DFT results

LiMnIrO6 (P312), (11-20) surface, 7.5 Å film by DFT-r2SCAN (remark: doubtful) → surface energy 0.6 J/m²
(110) Hf6N5 surface (C2/m), 13.7 Å thick layer by DFT-r2SCAN → calculated band gap 0.0 eV
MoP2 (Cmc21), substitutional silver impurity at the molybdenum site, sublattice concentration 1/12 by DFT-HSE06 (remark: doubtful: it includes the strain energy of another functional's geometry) → substitution energy 4.6 eV
SiO2 (I-42d), substitutional iron impurity at the silicon site, 6.25% Fe-doped by DFT-HSE06 (remark: doubtful) → calculated widest gap near the Fermi level 2.359 eV [experimental value: undoped SiO2 (hexagonal, P3121): band gap = 8.9 eV (direct)]
Ba2Pb2Hf3ZrO12 (P-4m2) by SevenNet-l3i5 (machine-learned potential) → volume 15 Å³ per atom
SnZnSe2 (Pmmn), neutral O interstitial, 32-atom cell, from the pure elements by vdW-DF-C09 (remark: doubtful: it includes the strain energy of another functional's geometry) → defect formation energy -1.2 eV
Ca5Au2Sn (Fmmm), neutral tin on the calcium site (site 1 of 3), 32 atoms/cell by AM05 → density of states within about 0.4 eV of the Fermi level 0.646 states/eV per atom
Eu2Ca4Sn3Pb5 (C2) by DFT-PBEsol → energy of formation -0.5 eV per atom
Ta4Pt5Zn (P4/mmm), substitutional palladium impurity at the platinum site (site 1 of 3), 20% Pd-doped by vdW-DF2 → density of states within about 0.4 eV of the Fermi level 0.557 states/eV per atom
Au3Ag (Cmmm), neutral gold vacancy (next to 4 Ag and 8 Au), 32 atoms/cell by DFT-r2SCAN → mean outward shift of the defect site's first shell of neighbours -0.049 Å, largest shift of a host atom 0.059 Å
Ag4In (R-3m) by DFT (LDA) (remark: doubtful) → density of states within about 0.2 eV of the Fermi level 0.316 states/eV per atom
In6Al2N5P3 (P1), substitutional germanium impurity at the aluminum site (next to 1 N), sublattice concentration 1/4 by DFT-r2SCAN → lattice constant a 3.707 Å, lattice constant b 7.091 Å, lattice constant c 11.34 Å, mean distance from the doped site to its nearest neighbour 1.916 Å, change in volume per atom 0.735 %